Simulation summary

HSE06 ΔSCF on r2SCAN+rVV10 geometries predicts that a Si atom (bonded to 3 H and Si; 1.5 Å above the adsorbate-free surface's top heavy atom) of intact adsorbed Si2H6 on fluorinated m-HfO2(-111) slab with 18.3 F atoms per nm² of surface (adsorbed at an areal density of 0.76/nm²) (remark: not checked against measurements; the surface is metastable, as it has a lower form) has a Si 2p3/2 binding energy shift relative to Si bonded to 3 H and Si in gas-phase Si2H6 of 0.10 eV.
DFT-LDA gives polar o-phase (Pca21) HfO2 containing uncompensated O vacancies at a site concentration of 3.12% ((001) film at -2% biaxial strain (Hf32O62 cell), homogeneous reversal with exchange of polar and spacer layer roles) (remark: the same calculation in r2SCAN+rVV10 missed its lab check; real films switch at far lower fields) an intrinsic coercive field for forward switching, from the steepest slope of the energy path of 19.0 MV/cm and an intrinsic Ec from the steepest slope of the path (backward) of 15.7 MV/cm.